{"compound": "ordered Ge0.75Si0.25O2", "space_group": "P3_221", "system": "Al_{Si}", "method": "HSE06", "remark": "further charges may be stable", "zero phonon line (electron capture at charge 0) [eV]": 4.48, "relaxation energy (electron capture at charge 0) [eV]": 1.25, "mean phonon energy (electron capture at charge 0) [meV]": 73, "lower bound on the Huang Rhys factor (electron capture at charge 0)": 17.1, "classical barrier to nonradiative capture (electron capture at charge 0) [eV]": 2.09, "emission peak if radiative (electron capture at charge 0) [eV]": 3.23}
{"compound": "Pr5Si2O8(SeO3)3F", "space_group": "P-1", "system": "interstitial F", "method": "r2SCAN with HSE06 band edges", "zero phonon line (electron capture at charge 0) [eV]": 4.47, "relaxation energy (electron capture at charge 0) [eV]": 2.97, "emission peak if radiative (electron capture at charge 0) [eV]": 1.50, "emission width at 300 K (electron capture at charge 0) [eV]": 0.99}
{"compound": "MoO3-II", "system": "Li_{i}", "method": "HSE06", "remark": "further charges may be stable", "zero phonon line (hole capture at charge 0) [eV]": 3.06, "relaxation energy (hole capture at charge 0) [eV]": 0.88, "emission peak if radiative (hole capture at charge 0) [eV]": 2.18, "emission width at 300 K (hole capture at charge 0) [eV]": 0.66}
{"compound": "strontium sulfide SrS3", "space_group": "P-42_1m", "system": "As_{S}, 2c site (0, 0.5, 0.19)", "method": "r2SCAN with HSE06 band edges", "remark": "further charges may be stable", "zero phonon line (hole capture at charge -1) [eV]": 1.32, "relaxation energy (hole capture at charge -1) [eV]": 0.46, "mean phonon energy (hole capture at charge -1) [meV]": 26, "lower bound on the Huang Rhys factor (hole capture at charge -1)": 17.2, "classical barrier to nonradiative capture (hole capture at charge -1) [eV]": 0.41, "emission peak if radiative (hole capture at charge -1) [eV]": 0.87}